interstitial oxygen in low-density amorphous InGaZnO4 (5.53 g/cm³), charge -2, as an oxide ion, with O bonded to Zn at 1.87 Å, Zn at 1.93 Å, In at 2.11 Å; r²SCAN (remark: a learned potential made the glass); highest local vibrational mode frequency of the defect (harmonic, frozen host) 580 cm⁻¹; Bader charge q_Bader of that O -1.27 e